Computed values

compound & case & theory & remark & E(products) − E(reactants) per pair of charges put on the faces when the bare slab takes up H$_2$O [eV] \\
\hline
polar o-phase (Pca21) HfO$_2$ (001) film with 6 layers of metal ions and vacuum on both sides & polar axis c, 1×2 cell, with 2 × (OH⁻ added on the positive face and H⁺ added on the negative face) per 52 Å² cell & PBEsol on r2SCAN+rVV10 geometries & not checked against measurements; rough, as the bare film leaves this phase & -1.004 \\